Simulation summary

Crystal  System  Method  Remark  Hf 4f7/2 core-level shift with respect to the substrate line [eV]  Screening component of the substrate-referenced hafnium 4f7/2 binding-energy shift [eV]
fluorinated monoclinic HfO2(-111), with 18.3 F per nm²  surface Hf atom (bonded to 4 F and 4 O; 2.2 Å below the adsorbate-free surface's top heavy atom) beside intact adsorbed ZnEt2, coverage 0.76 per nm²  r2SCAN ΔSCF on r2SCAN+rVV10 geometries  its lab check passed, but had no case like this; the surface is metastable, as it has a lower form; a bond of the surface opens; less sure, as electrons probably drifted into a level that the hole pulls down; less sure for a transition metal in a compound  0.97  0.30